Simulation summary

Q: What does transition-state theory on optB88-vdW//r2SCAN+rVV10 give for the reaction HfCp(NMe2)3 → C11H22HfN3* + H* (by C-H scission; HfCp(NMe2)3 = (cyclopentadienyl)tris(dimethylamido)hafnium) at a full inhibitor layer of benzaldehyde (bound by benzaldehyde → C7H5O* + ½ H2; 2.0 per nm²) on clean W(110) surface (1.48 nm² slab cell, gas phase at 10 Pa) (remark: not checked against measurements; a product has no bond to the surface, and might desorb; an unconfirmed saddle; with estimated vibrations)?
A: The lg(k_rev/s⁻¹), T = 250 °C is 6.1.